DFT results

crystal & symmetry & system & method & remark & result & measured \\
\hline
Cd₂ZnSSe₂ & Cmc2₁ & substitutional Ga on the Zn site (Ga_Zn), 1-in-6 replacement & r2SCAN & - & unit cell dimension a 12.63 Å; b lattice parameter 7.236 Å; c-axis length 6.755 Å; average distance from the dopant site to its 4 nearest neighbors 2.403 Å; per-atom volume change ΔV/V_0 1.233 % & - \\
Cd₆S₅Te & C2 & - & r2SCAN & - & unit cell dimension a 13.38 Å; b lattice parameter 5.986 Å; c-axis length 8.469 Å; mass per unit volume 4.965 g/cc; average nearest-neighbour interatomic distance 2.568 Å; interaxial angle β in the conventional cell 108.4 ° & - \\
GeCu₂O₄ & C2/c & substitutional Fe on the Cu site (Fe_Cu), 1-in-8 replacement & r2SCAN & - & substitutional energy -1.2 eV & - \\
YSn3 & - & (111) film, about 11 Å thick, with Pb for the outermost Sn & PBEsol & doubtful & density of states within about 0.2 eV of the Fermi energy 0.612 states/eV per atom & - \\
BaIr2Sn2 & P4/nmm & - & PBEsol & - & density of states within about 0.2 eV of the Fermi energy 0.588 states/eV per atom; VRH shear modulus G 34.13 GPa; VRH Young's modulus 92.72 GPa; elastic stiffness c11 148.6 GPa; elastic stiffness c12 85.19 GPa; elastic stiffness c13 90.19 GPa & - \\
CoCuIn₂ & P4/mmm & substitutional Zn on the Cu site (Zn_Cu), 1-in-8 replacement & MACE-MPA-0 (machine-learned potential) & - & substitutional energy 0.4 eV & - \\
(010) Rb₂NaMnO₄ surface & P2₁/m & 5.9 Å thick layer & PBEsol & - & ionization energy 3.0 eV & - \\
Cs₂Pt₂NiSe₄ & Fmmm & - & r2SCAN+rVV10 & - & electron effective mass 1.24 m₀ & - \\
In₄Se₃S₂ & C2/m & - & BEEF-vdW & - & density of states within about 0.4 eV of the Fermi energy 0.247 states/eV per atom & - \\
(010) Ag₂SnSe₃ surface & Fdd2 & 19.2 Å thick layer & r2SCAN & - & calculated band gap E_g 0.5 eV & bulk Ag2SnSe3 (phase not stated): band gap 0.81 eV (293 K, photoelectric measurements) \\
(101̄0) Co₂AlSi₂ surface & P3̄m1 & 13.5 Å thick layer & LDA & - & density of states within about 0.2 eV of the Fermi energy 0.403 states/eV per atom & - \\
Ti2CoAl & R3m & (11-20) surface, 5.7 Å film & PBEsol+DMFT & - & largest persistent d-electron local moment in the paramagnet 0.682 μB; largest instantaneous d-shell magnetic moment 1.801 μB; mass enhancement factor 1.407 & - \\
(010) Sn₂Ge₃Te₅ surface & Cm & 6.4 Å thick layer & r2SCAN & - & E_vac − E_CBM 4.2 eV & - \\
(010) sigma-nickel diphosphate surface & - & 4.9 Å thick layer & r2SCAN+rVV10 & not the ground state & net magnetization 0.4 μ_B/atom & - \\
CoNiGe & - & (101̄0) slab, thickness ≈ 11 Å, indices referred to the ordered cell, Ir substituted for the outermost Co & PBEsol & - & density of states within about 0.2 eV of the Fermi energy 1.037 states/eV per atom; spin polarization P close to the Fermi level -13.61 %; largest on-site spin moment 0.607 μB & - \\
CaMg₂Rh & Cmcm & - & PBEsol & - & density of states within about 0.4 eV of the Fermi energy 0.475 states/eV per atom & - \\
CoNi₃B₄ & Cm & - & PBEsol & - & formation energy per atom -0.3 eV atom⁻¹ & - \\
calcium metavanadate & C2/m & substitutional Nb on the vanadium site (Nb_V), 1-in-6 replacement & DD-PBE0 & - & calculated largest spacing between adjacent energy levels near the Fermi level 5.508 eV; calculated energy of the lowest unoccupied state relative to the highest occupied state 5.508 eV & - \\
GdNiPd₃In & R3m & - & PBEsol & - & net magnetization 1.2 μ_B/atom & - \\
SrFe₂PAs & I4mm & substitutional Ga on the As site (Ga_As), 1-in-5 replacement & SCAN+rVV10 & - & density of states within about 0.4 eV of the Fermi energy 0.645 states/eV per atom & - \\
(101) Fe₅Pt₄Pd surface & P4/mmm & 10.6 Å thick layer & LDA & - & density of states within about 0.2 eV of the Fermi energy 0.895 states/eV per atom; spin polarization P close to the Fermi level -51.57 %; largest on-site spin moment 3.157 μB & - \\
Pt8ZnCd5Al2 & Amm2 & - & HSE06 & - & formation energy per atom -0.6 eV atom⁻¹ & - \\
InSbSe₃ & Cmc2₁ & two-dimensional (2D) nanosheet, 2-layer & LDA & - & ionization energy 5.4 eV & - \\
Ba₂Cu₂S₃O & Fmmm & - & HSE06 & - & B_0 60 GPa & - \\